- Cu3MgCdIn3Si4S16 (Pc): r2SCAN D_calc 3.46 g/cm^3, formation energy with respect to competing phases 20 meV/atom, cohesive energy Ec 3.90 eV atom⁻¹
- CaB3N (P4/mbm): r2SCAN D_calc 2.79 g/cm^3, formation energy with respect to competing phases 221 meV/atom, cohesive energy Ec 5.72 eV atom⁻¹
- CsCuZnAl4Ge4S12 (I-4): r2SCAN+rVV10 D_calc 3.36 g/cm^3, formation energy with respect to competing phases 40 meV/atom, cohesive energy Ec 4.15 eV atom⁻¹
- vanadium ruthenium osmium telluride V2Ru2OsTe (I-4m2): r2SCAN D_calc 9.55 g/cm^3, cohesive energy Ec 5.63 eV atom⁻¹, density of states at the Fermi level 0.293 per eV per atom
- KHfZr2O2N2 (R3m): r2SCAN D_calc 7.33 g/cm^3, formation energy with respect to competing phases 92 meV/atom, cohesive energy Ec 6.54 eV atom⁻¹, density of states at the Fermi level 0.30 per eV per atom
- bismuth iron chloride BiFeCl4 (Pban): r2SCAN D_calc 3.56 g/cm^3, formation energy with respect to competing phases 38 meV/atom, cohesive energy Ec 3.05 eV atom⁻¹
- SrNdGaO4 (Pnma): r2SCAN D_calc 5.40 g/cm^3, formation energy with respect to competing phases 12 meV/atom
- Nb5H4S2 (I4/mmm): PBEsol D_calc 7.02 g/cm^3, formation energy with respect to competing phases 88 meV/atom, density of states at the Fermi level 0.48 per eV per atom
- sinhalite (MgAlO(BO3)): r2SCAN D_calc 3.36 g/cm^3, formation energy with respect to competing phases 25 meV/atom, cohesive energy Ec 6.27 eV atom⁻¹; vs experimental value: density 3.48 g/cm³ (sinhalite, single crystal)
- ZrSbPS2 (R3m): r2SCAN+rVV10 D_calc 4.18 g/cm^3, formation energy with respect to competing phases 54 meV/atom, cohesive energy Ec 4.72 eV atom⁻¹
- Ca3CdZnAs2Se2 (R3m): r2SCAN D_calc 4.61 g/cm^3, formation energy with respect to competing phases 23 meV/atom, cohesive energy Ec 3.62 eV atom⁻¹
- strontium hafnium oxide Sr4Hf3O10 (I4/mmm): r2SCAN D_calc 7.05 g/cm^3, formation energy with respect to competing phases 30 meV/atom, cohesive energy Ec 6.76 eV atom⁻¹